When the first transition state encountered when aqueous F⁻ breaks the In-N bond of InCl$_2$(H$_2$O)-NHIn(OH)$_2$(H$_2$O) (a cluster representing InN) (3 further explicit waters, etchant at 1 mol/L, a path on which the metal first binds the new group; at this point: In-F forms) is calculated with ωB97M-V/SMD//B3LYP-D4, the In–N(leaving group) Wiberg bond index is 0.46, the IAO-derived charge of the indium center is 1.30 e, the q$_{IAO}$(leaving N) is -0.99 e and the forming-bond In–F Wiberg index is 0.09.